DFT results

When the initial uptake of tricarbonyl(trimethylenemethane)ruthenium with no inhibitor on Si0.5Ge0.5(100)-(2×1), with one H on each dimer atom versus amorphous SiO2 with 4.1 OH per nm² (precursor at 10 Pa) is calculated with transition-state theory on optB88-vdW//r2SCAN+rVV10 (no better than guessing on published processes) (remark: r2SCAN+rVV10 missed its lab check on sticking probabilities; first steps on ideal surfaces, not a film's selectivity; one patch of a glass that a learned potential made; the reference surface relaxed to a lower form; the slab has a lower form; this approach missed its lab check on selectivity; uptake on H-terminated SiGe is rough), the log10 of the uptake rate on H-terminated SiGe over that on SiO2 (150 °C) is -11.3.